DFT results

Calculations on C15Bi2O15W3 in P-1 with HSE06 hybrid DFT yield a calculated band gap of 2.70 eV.